At the r2SCAN, harmonic level, Ca7SnMo8O32 (space group I-4, no. 82) (element: Sn) shows a r2SCAN frequency of the lowest optical mode at Γ (negative values denote imaginary frequencies) of 51 cm⁻¹, a r2SCAN frequency of the highest-lying Γ phonon before the LO-TO correction of 897 cm⁻¹, a lowest r2SCAN vibrational frequency among modes that double the unit cell (negative for an imaginary mode) of 29 cm⁻¹, a frequency of the leading phonon instability in r²SCAN (negative, 0 if no mode is unstable) of 0 cm⁻¹, a max. phonon freq. (r2SCAN) of 908 cm⁻¹ and an average phonon frequency (r2SCAN) of 368 cm⁻¹.
At the r2SCAN, harmonic level, Ba2ZnAs2 (space group Ibam) shows a r2SCAN frequency of the lowest optical mode at Γ (negative values denote imaginary frequencies) of 64 cm⁻¹, a r2SCAN frequency of the highest-lying Γ phonon before the LO-TO correction of 193 cm⁻¹, a lowest r2SCAN vibrational frequency among modes that double the unit cell (negative for an imaginary mode) of 31 cm⁻¹, a frequency of the leading phonon instability in r²SCAN (negative, 0 if no mode is unstable) of 0 cm⁻¹, a max. phonon freq. (r2SCAN) of 202 cm⁻¹ and an average phonon frequency (r2SCAN) of 110 cm⁻¹.
According to r2SCAN, harmonic, Sc2Ni3IrGe4 (space group P4mm, no. 99) has a r2SCAN frequency of the lowest optical mode at Γ (negative values denote imaginary frequencies) of 60 cm⁻¹, a r2SCAN frequency of the highest-lying Γ phonon before the LO-TO correction of 308 cm⁻¹, a lowest r2SCAN vibrational frequency among modes that double the unit cell (negative for an imaginary mode) of -40 cm⁻¹, a frequency of the leading phonon instability in r²SCAN (negative, 0 if no mode is unstable) of -40 cm⁻¹ and a max. phonon freq. (r2SCAN) of 321 cm⁻¹.
At the r2SCAN, harmonic level, Zr3ZnO (space group Cmcm, no. 63) shows a r2SCAN frequency of the lowest optical mode at Γ (negative values denote imaginary frequencies) of 103 cm⁻¹, a r2SCAN frequency of the highest-lying Γ phonon before the LO-TO correction of 428 cm⁻¹, a lowest r2SCAN vibrational frequency among modes that double the unit cell (negative for an imaginary mode) of 58 cm⁻¹, a frequency of the leading phonon instability in r²SCAN (negative, 0 if no mode is unstable) of 0 cm⁻¹, a max. phonon freq. (r2SCAN) of 428 cm⁻¹ and an average phonon frequency (r2SCAN) of 209 cm⁻¹.
At the r2SCAN, harmonic level, Mg32GeSi15 (space group Im-3m, no. 229) (element: Ge) shows a r2SCAN frequency of the lowest optical mode at Γ (negative values denote imaginary frequencies) of 120 cm⁻¹, a r2SCAN frequency of the highest-lying Γ phonon before the LO-TO correction of 344 cm⁻¹, a lowest r2SCAN vibrational frequency among modes that double the unit cell (negative for an imaginary mode) of 96 cm⁻¹, a frequency of the leading phonon instability in r²SCAN (negative, 0 if no mode is unstable) of 0 cm⁻¹, a max. phonon freq. (r2SCAN) of 354 cm⁻¹ and an average phonon frequency (r2SCAN) of 228 cm⁻¹.
At the r2SCAN, harmonic level, Y5Se3 (space group Pnma, no. 62) shows a r2SCAN frequency of the lowest optical mode at Γ (negative values denote imaginary frequencies) of 38 cm⁻¹, a r2SCAN frequency of the highest-lying Γ phonon before the LO-TO correction of 233 cm⁻¹, a lowest r2SCAN vibrational frequency among modes that double the unit cell (negative for an imaginary mode) of 18 cm⁻¹, a frequency of the leading phonon instability in r²SCAN (negative, 0 if no mode is unstable) of 0 cm⁻¹, a max. phonon freq. (r2SCAN) of 240 cm⁻¹ and an average phonon frequency (r2SCAN) of 127 cm⁻¹.
According to r2SCAN, harmonic, BaMgO2 (space group P3121, no. 152) has a r2SCAN frequency of the lowest optical mode at Γ (negative values denote imaginary frequencies) of 85 cm⁻¹, a r2SCAN frequency of the highest-lying Γ phonon before the LO-TO correction of 637 cm⁻¹, a lowest r2SCAN vibrational frequency among modes that double the unit cell (negative for an imaginary mode) of 56 cm⁻¹, a frequency of the leading phonon instability in r²SCAN (negative, 0 if no mode is unstable) of 0 cm⁻¹, a max. phonon freq. (r2SCAN) of 670 cm⁻¹ and an average phonon frequency (r2SCAN) of 295 cm⁻¹.
At the r2SCAN+rVV10, harmonic level, InBF4 (space group Pnma, no. 62) shows a r2SCAN frequency of the lowest optical mode at Γ (negative values denote imaginary frequencies) of 30 cm⁻¹, a r2SCAN frequency of the highest-lying Γ phonon before the LO-TO correction of 1133 cm⁻¹, a lowest r2SCAN vibrational frequency among modes that double the unit cell (negative for an imaginary mode) of 20 cm⁻¹, a frequency of the leading phonon instability in r²SCAN (negative, 0 if no mode is unstable) of 0 cm⁻¹, a max. phonon freq. (r2SCAN) of 1142 cm⁻¹ and an average phonon frequency (r2SCAN) of 374 cm⁻¹.
At the r2SCAN, harmonic level, BaYFe2O5 (space group Pmma, no. 51) shows a r2SCAN frequency of the lowest optical mode at Γ (negative values denote imaginary frequencies) of -52 cm⁻¹, a r2SCAN frequency of the highest-lying Γ phonon before the LO-TO correction of 585 cm⁻¹, a lowest r2SCAN vibrational frequency among modes that double the unit cell (negative for an imaginary mode) of 36 cm⁻¹, a frequency of the leading phonon instability in r²SCAN (negative, 0 if no mode is unstable) of -52 cm⁻¹ and a max. phonon freq. (r2SCAN) of 633 cm⁻¹.
At the r2SCAN, harmonic level, BaMg5Ge2 (space group Immm) shows a r2SCAN frequency of the lowest optical mode at Γ (negative values denote imaginary frequencies) of 76 cm⁻¹, a r2SCAN frequency of the highest-lying Γ phonon before the LO-TO correction of 318 cm⁻¹, a lowest r2SCAN vibrational frequency among modes that double the unit cell (negative for an imaginary mode) of 60 cm⁻¹, a frequency of the leading phonon instability in r²SCAN (negative, 0 if no mode is unstable) of 0 cm⁻¹, a max. phonon freq. (r2SCAN) of 318 cm⁻¹ and an average phonon frequency (r2SCAN) of 167 cm⁻¹.
At the r2SCAN+rVV10, harmonic level, Al2SiTe (space group I-42d, no. 122) shows a r2SCAN frequency of the lowest optical mode at Γ (negative values denote imaginary frequencies) of 79 cm⁻¹, a r2SCAN frequency of the highest-lying Γ phonon before the LO-TO correction of 474 cm⁻¹, a lowest r2SCAN vibrational frequency among modes that double the unit cell (negative for an imaginary mode) of 61 cm⁻¹, a frequency of the leading phonon instability in r²SCAN (negative, 0 if no mode is unstable) of 0 cm⁻¹, a max. phonon freq. (r2SCAN) of 490 cm⁻¹ and an average phonon frequency (r2SCAN) of 234 cm⁻¹.
At the r2SCAN, harmonic level, K2TeO4 (space group I4/mmm, no. 139) shows a r2SCAN frequency of the lowest optical mode at Γ (negative values denote imaginary frequencies) of 137 cm⁻¹, a r2SCAN frequency of the highest-lying Γ phonon before the LO-TO correction of 728 cm⁻¹, a lowest r2SCAN vibrational frequency among modes that double the unit cell (negative for an imaginary mode) of -57 cm⁻¹, a frequency of the leading phonon instability in r²SCAN (negative, 0 if no mode is unstable) of -57 cm⁻¹ and a max. phonon freq. (r2SCAN) of 795 cm⁻¹.
At the r2SCAN, harmonic level, La2Pt4In3 (space group C2/m) shows a r2SCAN frequency of the lowest optical mode at Γ (negative values denote imaginary frequencies) of 43 cm⁻¹, a r2SCAN frequency of the highest-lying Γ phonon before the LO-TO correction of 221 cm⁻¹, a lowest r2SCAN vibrational frequency among modes that double the unit cell (negative for an imaginary mode) of 20 cm⁻¹, a frequency of the leading phonon instability in r²SCAN (negative, 0 if no mode is unstable) of 0 cm⁻¹, a max. phonon freq. (r2SCAN) of 225 cm⁻¹ and an average phonon frequency (r2SCAN) of 94 cm⁻¹.
According to r2SCAN, harmonic, ScPdAg2 (space group I4/mmm, no. 139) has a r2SCAN frequency of the lowest optical mode at Γ (negative values denote imaginary frequencies) of 99 cm⁻¹, a r2SCAN frequency of the highest-lying Γ phonon before the LO-TO correction of 216 cm⁻¹, a lowest r2SCAN vibrational frequency among modes that double the unit cell (negative for an imaginary mode) of 69 cm⁻¹, a frequency of the leading phonon instability in r²SCAN (negative, 0 if no mode is unstable) of 0 cm⁻¹, a max. phonon freq. (r2SCAN) of 227 cm⁻¹ and an average phonon frequency (r2SCAN) of 137 cm⁻¹.
According to r2SCAN, harmonic, Ba7Ca(O2)8 (space group Cm, no. 8) has a r2SCAN frequency of the lowest optical mode at Γ (negative values denote imaginary frequencies) of 62 cm⁻¹, a r2SCAN frequency of the highest-lying Γ phonon before the LO-TO correction of 921 cm⁻¹, a lowest r2SCAN vibrational frequency among modes that double the unit cell (negative for an imaginary mode) of 41 cm⁻¹, a frequency of the leading phonon instability in r²SCAN (negative, 0 if no mode is unstable) of 0 cm⁻¹, a max. phonon freq. (r2SCAN) of 921 cm⁻¹ and an average phonon frequency (r2SCAN) of 261 cm⁻¹.
According to r2SCAN, harmonic, DyCu4Ga8 (space group I4/mmm) has a r2SCAN frequency of the lowest optical mode at Γ (negative values denote imaginary frequencies) of 56 cm⁻¹, a r2SCAN frequency of the highest-lying Γ phonon before the LO-TO correction of 239 cm⁻¹, a lowest r2SCAN vibrational frequency among modes that double the unit cell (negative for an imaginary mode) of 44 cm⁻¹, a frequency of the leading phonon instability in r²SCAN (negative, 0 if no mode is unstable) of 0 cm⁻¹, a max. phonon freq. (r2SCAN) of 259 cm⁻¹ and an average phonon frequency (r2SCAN) of 131 cm⁻¹.